Calculated properties

[hybrid DFT (HSE06)] rutile TiO2 (P42/mnm), Sr on Ti's site: displacement of the Sr atom from the lattice site (charge 0) = 0.56 Å